First-principles data

a single Ag adatom on monolayer MoSe2 by r2SCAN+rVV10 => distance to the nearest Se atom (at the easiest hop's saddle) 2.74 Å, height above the clean surface's outermost atom (at the easiest hop's saddle) 2.17 Å, Bader charge (at the easiest hop's saddle) 0.17 e, magnitude of its Hirshfeld spin moment (at the easiest hop's saddle) 0.49 μB
isolated Ga atom adsorbed on the basal plane of single-layer 1T-PtSe2 by r2SCAN+rVV10 (remark: may depend on the cell and k-mesh) => distance to the nearest Se atom (at the easiest hop's saddle) 2.76 Å, height above the clean surface's outermost atom (at the easiest hop's saddle) 2.05 Å, Bader charge (at the easiest hop's saddle) 0.53 e, magnitude of its Hirshfeld spin moment (at the easiest hop's saddle) 0.09 μB